Computed values

Calculations on Cr solute in NbN (niobium nitride) (space group No. 187) (Δμ$_{i}$ ≤ 0 and vacancy E$_{f}$ ≥ 0 as the only bounds on the rich limits, no limits from other compounds) with RPBE on r2SCAN geometries (remark: the same calculation in r2SCAN missed its lab check) yield an equilibrium activation energy for diffusion by the Nb vacancy mechanism, relative to its most stable site (Nb-rich limit) of 5.57 eV and a N-rich equilibrium activation enthalpy of diffusion via V_Nb, with its most stable site as the zero of energy of 3.66 eV.
Calculations on Re solute in Nb$_{4}$N$_{3}$ (space group No. 139) (Δμ$_{i}$ ≤ 0 and vacancy E$_{f}$ ≥ 0 as the only bounds on the rich limits, no limits from other compounds) with RPBE on r2SCAN geometries (remark: the same calculation in r2SCAN missed its lab check) yield an equilibrium activation energy for diffusion by the Nb vacancy mechanism, relative to its most stable site (Nb-rich limit) of 4.69 eV and a N-rich equilibrium activation enthalpy of diffusion via V_Nb, with its most stable site as the zero of energy of 3.32 eV.